Ba3NpZr2O9 (P-3m1) / r²SCAN+U / NN Zr–O separation 2.09 Å / NN Np–O separation 2.22 Å / NN Ba–O separation 2.99 Å